First-principles data

Formula  Space group  Case  Theory  Remark  CTL (0/-1) referenced to the valence band edge, cell volume changed hydrostatically by -1.5% [eV]  CTL (0/-1) referenced to the valence band edge, cell volume changed hydrostatically by +1.5% [eV]  Thermodynamic transition level ε(0/-1) relative to the valence band maximum under -2% biaxial strain in the (001) plane [eV]  Thermodynamic transition level ε(0/-1) relative to the valence band maximum under +2% biaxial strain in the (001) plane [eV]  Defect level E(0/-1) − E_v in the most stable orientation, uniaxially stressed along [100] to -1% strain [eV]  Defect level E(0/-1) − E_v in the most stable orientation, uniaxially stressed along [100] to +1% strain [eV]
alpha-Al2O3  R-3c  Y on Al's site next to Zn on Al's site, in its lowest form at each charge  HSE06 hybrid DFT  the supercell may bias an open shell's anisotropy; its two charges lie on unlike sites or axes; not checked against measurements  1.311  1.232  1.247  1.106  1.272  1.255